Simulation summary

Ru$_{2}$Rh$_{4}$Pd (No. 166) by r²SCAN => Bader volume averaged over Ru sites 13.3 Å³, Bader volume averaged over Rh sites 13.9 Å³, Bader volume averaged over Pd sites 14.4 Å³
Na2SrHgBr6 (R3) by r2SCAN+rVV10 => ΔH$_{f}$ -1.55 eV atom⁻¹
Mg2Ni3In2 (R-3m) by r²SCAN => bandwidth of hyperbolic dispersion 0.00 eV, mean ε2 over 800–2500 nm (interband only, no Drude term) 36
SrMg4Ir (Pmma) by r²SCAN => bandwidth of hyperbolic dispersion 0.00 eV, mean ε2 over 800–2500 nm (interband only, no Drude term) 42